DFT results

* TaGdNaKO5 in P4/nmm: r2SCAN and HSE06 strongest infrared line 331 cm-1, strongest infrared line's intensity 1840 km/mol, total infrared intensity 5414 km/mol, highest polar longitudinal frequency 845 cm-1
* tristrontium uranate (Sr3UO6) in P2_1/c: r²SCAN hole Frohlich coupling 5.22, hole polaron binding 279 meV, mean longitudinal polar phonon 50 meV
* Si2Se in Cmcm, electrons: r2SCAN + SOC (remark: The undoped crystal's own electrons and holes change the coefficient by 10 μV/K or more up to 10¹⁹ per cm³ at 300 K, up to 10¹⁹ at 600 K and up to 10²⁰ at 900 K, and the second set's often at heavier doping and lower temperature too. Those values hang on the gap, and on giving electrons and holes the same relaxation time. r2SCAN usually makes a gap too narrow. HSE06 gives these bands a gap of 0.50 eV) Seebeck coefficient at 300 K (doping 1e+18 per cm³) -59 μV/K, Seebeck coefficient at 300 K (doping 1e+19 per cm³) -197 μV/K, Seebeck coefficient at 300 K (doping 1e+20 per cm³) -77 μV/K
* ordered Ge0.25Si0.75 in P-4m2, mobile electrons: r2SCAN + SOC (remark: The undoped crystal's own electrons and holes change the coefficient by 10 μV/K or more up to 10¹⁸ per cm³ at 600 K and up to 10¹⁹ at 900 K, and the second set's often at heavier doping and lower temperature too. Those values hang on the gap, and on giving electrons and holes the same relaxation time. r2SCAN usually makes a gap too narrow. HSE06 gives these bands a gap of 0.89 eV) highest power factor over relaxation time (300 K) 8.4 ×10¹⁰ W/(m K² s), highest power factor over relaxation time (600 K) 33 ×10¹⁰ W/(m K² s), highest power factor over relaxation time (900 K) 73 ×10¹⁰ W/(m K² s)